PET-OMAD-S (machine-learned potential) gives RhTe (P6_3/mmc, hexagonal) a bulk modulus of 135 GPa.

r2SCAN predicts that hexagonal VB2 has a density of states within about 0.2 eV of the Fermi level of 0.380 states/eV per atom and a mean Fermi velocity of 5.062 10⁵ m/s.

r2SCAN gives B2 ScRu (Pm-3m, cubic) (-1% biaxial strain in the (001) plane) (remark: without LO-TO splitting) a highest zone-center phonon frequency of 219 cm-1.

r2SCAN predicts that AlB2-type ZrB2 (P6/mmm, hexagonal) has a bulk modulus of 243 GPa. In experiments on it, the bulk modulus is 218 GPa.

WC gives MoRu2Al (Fm-3m, cubic) (remark: doubtful: the average over energy may be far from the value at the Fermi level itself, and can even change the other way) a density of states within about 0.2 eV of the Fermi level of 1.111 states/eV per atom.

r2SCAN predicts that Ag2Au (R-3m) has a resistivity times mean free path, ρλ (in the basal plane) of 8.128 10⁻¹⁶ Ω m² and a resistivity times mean free path, ρλ (along c) of 11.39 10⁻¹⁶ Ω m².

GFN1-xTB (tight binding) gives SiGe (Imm2, orthorhombic) a volume of 24.3 Å³/atom.

PBEsol predicts that TiNb2Al (P4/mmm, tetragonal) (remark: without LO-TO splitting) has a highest zone-center phonon frequency of 307 cm-1.